Within r2SCAN+rVV10, Ba4Se3 in R-3m is found to have an energy cost of exfoliation per unit area (ΔE_exf) of 51.1 meV Å⁻², an exfoliation energy of 137 meV atom⁻¹, a monolayer density of states at the Fermi level of 0.58 per eV per atom, a single-layer work function Φ of 3.21 eV and a geometric thickness of one layer (without vdW radii) of 11.50 angstrom.
ZrTi2O6(010) surface in Cm (terminated by ZrTi2O6 over ZrTi2O6, from the bulk band edges) was studied in r²SCAN, where its valence band maximum below the vacuum level equals 7.1 eV.
Within r²SCAN, ZrCoGa(10-10) surface in P-62m (terminated by half a plane of ZrCoGa over Ga) is found to have a surface energy γ of 2.1 J/m².
Within r²SCAN, a neutral vacancy on the Al sublattice in Heusler Co2VAl (at the Al-rich extreme) is found to have a defect formation energy without geometry optimisation of 4.34 eV and a total moment difference (final − initial) of -3 μ_B.
Within HSE, a vacancy on the O sublattice in cuspidine-type Pr4Ga2O9 (4e site (0.42, 0.0, 0.11)) (remark: further charges may be stable; 4f levels left out) is found to have a (2+/1+) thermodynamic transition level above the valence band edge of 3.58 eV, a (2+/1+) thermodynamic transition level below the conduction band edge of 1.57 eV, a (1+/0) thermodynamic transition level above the valence band edge of 4.49 eV and a (1+/0) thermodynamic transition level below the conduction band edge of 0.66 eV.
Within DD-RSH-CAM, H in an interstitial position in C2A in Ima2 is found to have a (1+/1−) thermodynamic transition level above the valence band edge of 4.36 eV and a (1+/1−) thermodynamic transition level below the conduction band edge of 2.78 eV.
A Cu interstitial in delafossite copper scandium oxide in R-3m was studied in r2SCAN with HSE06 band edges, where its (1+/0) thermodynamic transition level above the valence band edge equals 2.62 eV, its (1+/0) thermodynamic transition level below the conduction band edge equals 0.97 eV, its (0/1−) thermodynamic transition level above the valence band edge equals 2.93 eV and its (0/1−) thermodynamic transition level below the conduction band edge equals 0.67 eV.
Within HSE, La on Hf's site next to Sr on Hf's site in monoclinic HfO2 in P21/c (remark: the host may rearrange around La_Hf–Sr_Hf(-1); the host may rearrange around Sr_Hf(0)) is found to have an Eb for La_{Hf}′ + Sr_{Hf}^× ⇌ (La_{Hf}–Sr_{Hf})′ (energy released on pairing) of 0.55 eV.